Crystal & System & Functional & Remark & Result \\
\hline
Ca/Hf co-doped BaTiO3 perovskite (1 Ca replacing Ba and 1 Hf replacing Ti per 8 f.u.) & one quasi-random atomic arrangement, vanishing stress tensor, symmetry R3m, pseudo-cubic axes a, b, c from shortest to longest & PBEsol & not checked against measurements; includes local shifts around the defects & polar displacement parallel to a averaged over titanium sites 0.105 Å; mean polar off-centring of titanium along the b axis 0.105 Å; mean Ti polar displacement along the c axis 0.105 Å \\
perovskite BaTiO3 with 2 K for Ba and 1 O vacancy per 8 formula units & stress-free monoclinic Cm phase, most stable ordering found, pseudocubic frame with a ≤ b ≤ c & r2SCAN+rVV10 & not checked against measurements; includes local shifts around the defects & polar displacement parallel to a averaged over titanium sites 0.096 Å; mean polar off-centring of titanium along the b axis 0.096 Å; mean Ti polar displacement along the c axis 0.114 Å \\
perovskite SrTiO3/SrZrO3 (001) superlattice & 2/2 layers, relaxed at zero stress, Pmc2₁, referred to pseudocubic axes, a ≤ b & r2SCAN+rVV10 & not checked against measurements; omits the quantum motion that keeps real SrTiO3 non-polar & polar displacement parallel to a averaged over titanium sites 0.131 Å; mean polar off-centring of titanium along the b axis 0.131 Å; mean Ti polar displacement along the c axis 0.000 Å \\
K/Ta co-doped perovskite CaTiO3 (1 K_Ca + 1 Ta_Ti per 8 f.u.) & single stress-free SQS cell, P1, axes a_pc ≤ b_pc ≤ c_pc & LDA & not checked against measurements; the perovskite cell's tilts and polarity may come from its cation order; includes local shifts around the defects & polar displacement parallel to a averaged over titanium sites 0.007 Å; mean polar off-centring of titanium along the b axis 0.005 Å; mean Ti polar displacement along the c axis 0.048 Å \\
Ruddlesden-Popper Sr5Ti4O13 with 2 Al for Ti and 1 O vacancy in 2 formula units & lowest arrangement found, stress-free, space group C2, the ideal Ruddlesden-Popper cell's axes a ≤ b & LDA & not checked against measurements; includes local shifts around the defects & polar displacement parallel to a averaged over titanium sites 0.000 Å; mean polar off-centring of titanium along the b axis 0.000 Å; mean Ti polar displacement along the c axis 0.033 Å; formal-charge ionic polarization 2.9 μC/cm2 \\
(Gd + F)-doped rutile TiO2 (16-f.u. cell, 1 Ti replaced with Gd, 1 O replaced with F) & lowest-energy configuration found, relaxed to zero stress, space group Cm, parent rutile axes with a ≤ b & PBEsol & not checked against measurements; the rutile cell can't hold a distortion that may lower it; undoped rutile TiO2 comes out much too soft; includes local shifts around the defects & polar displacement parallel to a averaged over titanium sites 0.036 Å; mean polar off-centring of titanium along the b axis 0.024 Å; mean Ti polar displacement along the c axis 0.000 Å \\
perovskite CaTiO3/CaZrO3 (001) superlattice & P21 structure at zero stress, 1 + 1 cation planes per period, a ≤ b (pseudocubic) & LDA & not checked against measurements & polar displacement parallel to a averaged over titanium sites 0.067 Å; mean polar off-centring of titanium along the b axis 0.000 Å; mean Ti polar displacement along the c axis 0.000 Å \\
Bi/Sc co-doped BaTiO3 perovskite (4 Bi replacing Ba and 4 Sc replacing Ti per 8 f.u.) & stress-free SQS, single configuration, sp. gr. Cc, pseudocubic c ≥ b ≥ a & r2SCAN+rVV10 & not checked against measurements; includes local shifts around the defects & polar displacement parallel to a averaged over titanium sites 0.060 Å; mean polar off-centring of titanium along the b axis 0.060 Å; mean Ti polar displacement along the c axis 0.299 Å \\